DFT results

According to DFT-HSE06, interstitial H next to interstitial H in cubic Y2O3 (Ia-3) (charge -1, spin 1/2, about C3 symmetry, nucleus: H with 4 Y at 2.31 Å and 6 O at 2.54 to 2.59 Å, part of the defect, 4.17 Å from the atom with the most spin) (remark: this charge is never the stable one) has a weakest principal component of the ¹H hyperfine interaction of -0.32 MHz, an intermediate-magnitude principal value of the ¹H hyperfine tensor of -0.32 MHz and a largest-magnitude principal value of the ¹H hyperfine tensor of 2.26 MHz.
According to DFT-HSE06, a defect pair of Zn substituting for Al and H at an interstitial site ($\mathrm{Zn_{Al}}$–$\mathrm{H_{i}}$) in α-Al$_2$O$_3$ (No. 167) (charge -1, spin 1/2, about C3 symmetry, nucleus: H with 1 Zn at 1.77 Å and 1 Al at 1.95 Å, part of the defect and with the most spin) (remark: this charge is never the stable one) has a weakest principal component of the ¹H hyperfine interaction of 1357 MHz, an intermediate-magnitude principal value of the ¹H hyperfine tensor of 1357 MHz and a largest-magnitude principal value of the ¹H hyperfine tensor of 1376 MHz.
According to DFT-HSE06, a defect pair of La substituting for Zr and H at an interstitial site ($\mathrm{La_{Zr}}$–$\mathrm{H_{i}}$) in baddeleyite (ZrO$_2$) (charge -1, spin 1/2, about C1 symmetry, nucleus: H with 1 O at 0.98 Å and 2 Zr at 2.37 to 2.49 Å, part of the defect, 2.37 Å from the atom with the most spin) (remark: this charge is never the stable one) has a weakest principal component of the ¹H hyperfine interaction of 19.1 MHz, an intermediate-magnitude principal value of the ¹H hyperfine tensor of 20.4 MHz and a largest-magnitude principal value of the ¹H hyperfine tensor of 27.6 MHz.